Calculated properties

| Crystal | Theory | Remark | ΔE_seg (reference: same defect in bulk WSi2, negative = segregation favored) [eV] |
|---|---|---|---|
| diffusion of the pair of substitutional Sb and a vacancy on Si sites along the (114)[1-10] symmetric tilt grain boundary in C11b WSi2 | RPBE | not checked against measurements | -2.71 |